r2SCAN predicts that Pt2AlSn (P21/m) has a mean atomic volume of 18.0 Å3/atom. r2SCAN gives ZnMgSr<sub>6</sub> (I4/mmm) a mean atomic volume of 44.4 Å3/atom. r2SCAN+U predicts that TiZrAmEuO<sub>6</sub> (F-43m) has a mean atomic volume of 13.0 Å3/atom. r2SCAN+rVV10 gives AgBa<sub>6</sub>O<sub>2</sub> (C2/c) a mean atomic volume of 44.7 Å3/atom. r2SCAN gives Pd<sub>9</sub>La<sub>2</sub>Ba (R-3m) a mean atomic volume of 19.6 Å3/atom. r2SCAN predicts that NiErP (P6<sub>3</sub>/mmc) has a mean atomic volume of 16.3 Å3/atom. r2SCAN gives filled skutterudite Ru<sub>4</sub>CaSb<sub>12</sub> a mean atomic volume of 23.9 Å3/atom. r2SCAN predicts that Rb<sub>3</sub>Ge<sub>2</sub>TaO<sub>8</sub> (P-3m1) has a mean atomic volume of 16.5 Å3/atom. r2SCAN gives Sr2NiPdGa4 (Amm2) a mean atomic volume of 20.9 Å3/atom. r2SCAN gives MgTl<sub>2</sub>O<sub>4</sub> (Imma) a mean atomic volume of 13.7 Å3/atom. r2SCAN+rVV10 predicts that In<sub>2</sub>FeTe<sub>4</sub> (I-42m) has a mean atomic volume of 33.7 Å3/atom. r2SCAN predicts that VNi5Rh6 (Immm) has a mean atomic volume of 12.5 Å3/atom.